InSeS (P21/c) / PET-MAD-S 1.6 (machine-learned potential) / G_VRH 17.48 GPa / E_Hill 44.62 GPa / VRH Poisson's ratio 0.276 / polycrystalline longitudinal sound velocity 3.451 km/s / transverse sound velocity vt of the polycrystalline aggregate 1.919 km/s / Debye temperature from elastic constants 213.9 K
Pb3SnSe3Te (Amm2) / GFN1-xTB (tight binding) / G_VRH 44.59 GPa / E_Hill 114.6 GPa / VRH Poisson's ratio 0.285 / polycrystalline longitudinal sound velocity 4.090 km/s / transverse sound velocity vt of the polycrystalline aggregate 2.244 km/s / Debye temperature from elastic constants 251.7 K